Simulation summary

one Br atom on free-standing monolayer 1H-MoS2 with O in place of one S of the upper face, where it lands from below; HSE06-D3(BJ) on r2SCAN+rVV10 geometries; net spin moment 1 μB; calculated gap between the filled and empty levels at Γ (in a periodic sheet of 81 atoms) 1.39 eV